Simulation summary

At the GGA-PBEsol level, a nanosheet of CrSbS4 (remark: not the ground state) shows a mean distance to the nearest neighbour of 2.395 Å, a height between the outermost atoms of 2.865 Å, a lattice constant a of 3.494 Å, a lattice constant b of 6.106 Å and a mean distance from the Sb site to its 4 nearest neighbours of 2.524 Å.

According to r2SCAN+rVV10, PbGe8C7 (P3m1) has a mean distance to the nearest neighbour of 2.005 Å, a lattice constant a of 3.130 Å and a mean distance from the Pb site to its 3 nearest neighbours of 2.282 Å.

According to GGA-PBEsol, Sr3Hg2Sn2 (Immm) (on the lattice of Sr3Zn2Sn2) has a mean distance to the nearest neighbour of 2.975 Å and a mean distance from the Hg site to its 3 nearest neighbours of 2.706 Å.

According to HSE06+D3, SrAt2 (P-3m1) (on the lattice of CaAt2) has a mean distance to the nearest neighbour of 3.322 Å and a mean distance from the Sr site to its 6 nearest neighbours of 3.322 Å.

According to GGA-PBEsol, Mn3O (P6322) (on the lattice of Mn3N) has a mean distance to the nearest neighbour of 1.892 Å and a mean distance from the O site to its 6 nearest neighbours of 1.892 Å.

According to r²SCAN, Ti5Ir6Cu (Immm) (on the lattice of Ti5Co6Cu) has a mean distance to the nearest neighbour of 2.506 Å and a mean distance from the Ir site to its first shell of neighbours of 2.687 Å.

According to GGA-PBEsol, Co2Au2CuSb (P-6m2) has a mean distance to the nearest neighbour of 2.533 Å, a lattice constant a of 4.283 Å and a mean distance from the Cu site to its 11 nearest neighbours of 2.710 Å.

According to r²SCAN, Ti5Ru6 (Immm) (+2% biaxial strain in the (100) plane, other dimensions held) has a mean distance to the nearest neighbour of 2.629 Å, a shortest distance from Ru to its first shell of neighbours of 2.606 Å and a longest distance from Ru to its first shell of neighbours of 3.099 Å.

According to HSE, Ga4GeO4 (Cmc21) (on the lattice of Al4GeO4) has a mean distance to the nearest neighbour of 1.899 Å and a mean distance from the Ga site to its 3 nearest neighbours of 1.874 Å.

At the r²SCAN level, Ti2NiLi5 (I4/mmm) (on the lattice of Ti2NiZn5) shows a mean distance to the nearest neighbour of 2.550 Å and a mean distance from the Li site to its 12 nearest neighbours of 2.677 Å.

At the HSE level, InGa4AlP6 (Pmm2) (+3% uniaxial strain along [001], other dimensions held) shows a mean distance to the nearest neighbour of 2.408 Å, a shortest distance from P to its first shell of neighbours of 2.389 Å and a longest distance from P to its first shell of neighbours of 2.542 Å.

At the r²SCAN level, La2NiCd4Ge2 (I4/mmm) (on the lattice of La2NiAl4Ge2) shows a mean distance to the nearest neighbour of 2.693 Å and a mean distance from the Cd site to its 11 nearest neighbours of 2.908 Å.